| Formula | Space group | Case | Method | Remark | Result |
|---|---|---|---|---|---|
| monoclinic HfO2 | P21/c | hafnium vacancy (V(Hf)), charge -3, spin 1/2, about C1 symmetry, nucleus: Hf with 7 O at 2.06 to 2.22 Å, 3.17 Å from the atom with the most spin | PBEsol on HSE06 geometries | this charge is never the stable one; the isotropic part lacks core polarization | isotropic ¹⁷⁷Hf hyperfine coupling a -4.16 MHz; axial ¹⁷⁷Hf hyperfine coupling b (A∥ = a + 2b) -0.14 MHz |
| aqueous oxidation of the Ge-Ge bond of GeH2(GeH3)-GeH3 (a cluster model of germanium) by H2O2 with HCl | - | 3 more explicit waters, c(etchant) = 1 mol/L, etchant preassembled, oxidation in one step | ωB97M-V/C-PCM//B3LYP-D4 | this method missed its lab check | Gibbs energy of the reactant complex relative to the separated reactants (25 °C) 50.6 kJ/mol; Gibbs energy of the product complex relative to the separated reactants (25 °C) -319.7 kJ/mol |
| Cu | Fm-3m | Ti-C pair (Ti on Cu's site and interstitial C), 108-site supercell, 4.08 Å apart, sharing 1 host neighbour, C beside 6 Cu | r2SCAN | - | change in the relaxation volume on pairing 0.3 Å³; largest displacement of a host atom 0.15 Å; Bader charge of Ti 1.39 e; shortest Ti-Cu distance 2.54 Å; displacement of Ti off the lattice site 0.03 Å; Bader charge of C -0.94 e |
| amorphous InGaZnO4 | - | O atom (bonded to 1 In, 1 Ga and 2 Zn; 3.14 Å from the defect) at an O vacancy (charge +2; the missing O was bonded to 1 In and 3 Zn; nearest metals Zn at 2.0 Å, Zn at 2.1 Å, In at 2.3 Å, Zn at 2.6 Å and In at 3.2 Å) | r2SCAN | such values missed their lab check; a learned potential made the glass | quadrupole coupling C_Q of ¹⁷O -2.22 MHz; field-gradient asymmetry η 0.39 |